DFT results

| formula | space group | system | functional | remark | result | measured |
|---|---|---|---|---|---|---|
| free pair of neutral helium and arsenic atoms | - | head-on approach along the lowest potential curve found, at the stated c.m. energy | scalar-relativistic r2SCAN | not checked against measurements | classical turning point at 1000 eV 0.2316 Å; classical turning point at 3000 eV 0.1319 Å | - |
| gaseous NbO2 | - | name: niobium dioxide | binary-encounter-Bethe (BEB) theory on Hartree-Fock orbitals with an ωB97M-V threshold | not checked against measurements; Hartree-Fock's electronic state may differ from DFT's | maximum total ionisation cross section by electron impact 7.34 Å²; electron energy at the ionization cross section maximum 84 eV | - |
| non-crystalline InGaZnO4 | - | Zn atom (bonded to 3 O; to 4 O without the defect; 2.58 Å from the defect) at an O vacancy holding one H (charge +1; as H on metal; the missing O was bonded to 2 In, 1 Ga and 1 Zn; nearest metals Ga at 1.7 Å, In at 2.4 Å, Zn at 2.6 Å, In at 2.8 Å and Zn at 3.2 Å) | r²SCAN | not checked against measurements; a learned potential made the glass; without the cell's charged background, about 0.2 eV higher per unit of positive charge; with the core hole its sign may differ | initial-state ΔBE(Zn 1s) vs. the Zn mean in the defect-free film 0.69 eV; Zn 1s BE shift (initial state only, same atom, defective minus pristine) 0.90 eV | - |
| the gas-phase dissociative electron attachment e⁻ + CFBrI → CFI⁻ + Br | - | - | ωB97M-V//ωB97X-D3(BJ) | not checked against measurements | 0 K thermochemical threshold energy 0.38 eV | - |
| surface reaction Al(C2H5)I2* → Al(C2H5)I* + I* on the Al-terminated γ-TiAl(110) surface | - | - | harmonic transition-state theory on r2SCAN+rVV10//rev-vdW-DF2 | the same calculation in rev-vdW-DF2 missed its lab check on barriers; the slab's lower magnetic state isn't used | lg(k_fwd/s⁻¹) at 200 °C 11.9; lg(k_fwd/s⁻¹) at 300 °C 11.9; lg(k_fwd/s⁻¹) at 400 °C 12.0; log10 of the reverse rate coefficient in s⁻¹ per surface site at 300 °C, for unit coverages of the reacting species 11.7; log10 of the probability of reaction per surface impingement from the gas at 300 °C 0.0 | - |
| bare TiN(100) | - | reaction [C2H3O2]* + MoCp2H2 → H* + [C2H3O2]MoH(C5H5)2* (MoCp2H2 = bis(cyclopentadienyl)dihydridomolybdenum) at a full inhibitor layer of acetic acid (bound by AcOH → C2H3O2* + ½ H2; 5.6 per nm²), less one molecule per cell,, 1.78 nm² cell | r2SCAN+rVV10 | not checked against measurements; from a constrained structure, not a true saddle; the constraint may raise the top | saddle-point energy relative to the isolated reactants 2.44 eV; surface reaction barrier starting from the adsorbed state 3.64 eV | - |
| the reactant complex of the gas-phase ligand exchange NbBr5 + AlCl3 → NbBr4Cl + AlBrCl2 | - | singlet | ωB97X-D3(BJ) | - | entropy minus the summed entropies of the isolated reactants, all at 1 bar and 298 K -156.7 J/(mol K); Hirshfeld group charge Q of the atoms originating from the first reactant 0.37 e | - |
| Ag(650) surface | Fm-3m, cubic | miscut from (110), without reconstruction | RPBE on rescaled PBEsol geometries | not checked against measurements | work function Φ 3.9 eV | Ag (fcc, Fm-3m): work function 4.26 eV |